{"formula": "initially bare tetragonal SrTiO3(001), SrO-ended, after adsorbing 2.5 HF per nm²", "case": "1.21 nm² cell", "xc": "r2SCAN+rVV10", "remark": "from a provisional projection", "average F–Sr ICOHP of added F bonded to 2 Sr [eV]": -0.97, "avg. F-Sr bond order from ICOBI, added F on 2 Sr": 0.11}